| crystal | symmetry | theory | incompressibility [GPa] |
|---|---|---|---|
| BeZnS2 | P-4m2 | PBEsol | 88 |
| C1 N1 Ta1 V1 | P3̄m1 | HSE06 | 323 |
| Al1 Cl6 Li1 Tl2 | Fm3̄m | SevenNet-0 (machine-learned potential) | 26 |
| Ba2La2O2Se3 | C2/m | HSE06 | 42 |